Calculated properties

Compound	Case	Method	Remark	Result
Si0.5Ge0.5(100)-(2×1) with one Cl per dimer atom	etch step Cl2(g) → 2 Cl (together on the site's own Si), with the surface's Ge-Si (the named bond) and Si-Cl parted, and Ge-Cl formed (the first reaction of Cl2 near the Si-Ge back bond of (*Ge)(*Si)SiCl2; once the site has reacted with 1 Cl2), 1.22 nm² cell	HSE06-D3(BJ)//r2SCAN+rVV10	not checked against measurements; includes the strain of a crowded layer; one random arrangement of the alloy	adsorption energy of the reactant in the initial state, negative when bound -0.22 eV; E(product) − E(separated reactants) -2.16 eV
clean (10-10)-oriented GaN surface	reaction Al(CH3)3(g) → Al(CH3)2* + CH3* (dissociative adsorption; Al(CH3)2 goes to the N atom and CH3 to the Ga atom) at two top atoms that face each other across a trough (bare Ga and bare N), 1.32 nm² cell	r2SCAN+rVV10	not checked against measurements	ΔE_ads before reaction (negative if bound) -2.13 eV; energy of the product relative to the separated reactants -2.45 eV
hydrogen-covered germanium (001) 2×1 surface	reaction SnCl2(g) + H* → SnHCl2* (insertion in a surface bond) at a surface Sn atom next to Ge, 2.56 nm² cell	HSE06-D3(BJ)//r2SCAN+rVV10 with a CCSD(T) cluster correction	not checked against measurements	ΔE_ads before reaction (negative if bound) -0.86 eV; energy of the product relative to the separated reactants -0.88 eV
(110) MgF2 surface	ligand transfer F* + AlCl2(CH3) → Cl* + AlFCl(CH3), which hands Cl to a top Mg atom (originally bonded to 5 F), 1.58 nm² cell	HSE06-D3(BJ)//r2SCAN+rVV10	not checked against measurements	adsorption energy of the reactant in the initial state, negative when bound -2.31 eV
fluorinated α-Al2O3(0001), θ(F) = 15.3 nm⁻²	ligand transfer F* + TaCl5 → Cl* + TaFCl4, which hands Cl to a top Al atom (originally bonded to 3 O and 3 F), 1.37 nm² cell	HSE06-D3(BJ)//r2SCAN+rVV10	not checked against measurements	adsorption energy of the reactant in the initial state, negative when bound -0.55 eV; ΔE (separated reactants → separated products, most stable surface structure found) 0.76 eV
bare MgO(100)	ligand transfer O* + CH3COCl → O-CO(CH3)* + Cl*, which hands Cl to a top Mg atom (originally bonded to 5 O), 1.41 nm² cell	HSE06-D3(BJ)//r2SCAN+rVV10	not checked against measurements	adsorption energy of the reactant in the initial state, negative when bound -0.63 eV; E(product) − E(separated reactants) -1.64 eV
NH2/OH/NH-terminated a-Si2N2O (1.7, 3.4 and 3.4 groups/nm², respectively)	etch step (*N)(*O)2Si(NH2) + HF(g) → (*N)(*O)SiF(NH2) + *OH (HF breaking the Si-O back bond), at the Si that starts bonded to O at 1.63, O at 1.64, N at 1.71 and N at 1.72 Å, whose 1.63 Å bond breaks, 1.18 nm² cell	HSE06-D3(BJ)//r2SCAN+rVV10	not checked against measurements; one patch of a glass that a learned potential made; one site of one small amorphous model; the surface is metastable, as it has a lower form	energy of adsorption before reaction (negative = favourable) -0.92 eV; reaction energy from separated reactants to product at the most favorable site found -0.61 eV
(11-20) facet of α-AlF3	ligand transfer F* + AlCl(CH3)2 → Cl* + AlF(CH3)2, which hands Cl to a top Al atom (originally bonded to 5 F), 1.39 nm² cell	rev-vdW-DF2//r2SCAN+rVV10	not checked against measurements	adsorption energy of the reactant in the initial state, negative when bound -1.71 eV; net reaction energy including product desorption, relative to the separated reactants 0.04 eV; reaction energy with products still adsorbed, relative to the separated reactants -1.74 eV; energy to desorb the gaseous product 1.78 eV
bare (-111) surface of monoclinic HfO2	reaction WF6 → WF5* + F* (dissociative adsorption), 1.31 nm² cell	r2SCAN+rVV10	not checked against measurements	ΔE_ads before reaction (negative if bound) -2.70 eV; energy of the product relative to the separated reactants -2.76 eV; reaction energy at the most stable site found, from separated reactants to product -2.96 eV
adsorbate-free amorphous InGaZnO4	etch step *GaF + HF(g) → *GaF-F + H (on 1 O), where F is shared with In (HF splitting its H-F bond; once the site has reacted with 1 HF), at a site with one Ga that starts bonded to O at 1.87, O at 1.89, O at 1.90, O at 1.94 and F at 2.20 Å, 1.16 nm² cell	HSE06-D3(BJ)//r2SCAN+rVV10	not checked against measurements; one patch of a glass that a learned potential made; the reference surface relaxed to a lower form	energy of adsorption before reaction (negative = favourable) -0.61 eV
β-Si3N4(0001) slab with 6.0 NH2 and 6.0 NH surface sites per nm²	reaction N-H* + GeMe4 → N-GeMe3* + CH4 (first ligand exchange), 1.50 nm² cell	HSE06-D3(BJ)//r2SCAN+rVV10 with a CCSD(T) cluster correction	not checked against measurements	pre-reaction adsorption energy (negative = energetically favorable) -0.48 eV; energy of the separated products relative to the separated reactants -0.73 eV; relative energy of the adsorbed product state before desorption (separated reactants = 0) -0.88 eV; energy of desorption of the volatile reaction product 0.15 eV
otherwise hydrogen-covered silicon (110) surface	reaction C2H4(g) → C2H4* (addition to dangling bonds; one C atom bonds to each site) at two top atoms that face each other across a trough (bare Si and bare Si), 1.25 nm² cell	r2SCAN+rVV10	not checked against measurements; one of the step's bonds has already formed	ΔE_ads before reaction (negative if bound) -0.74 eV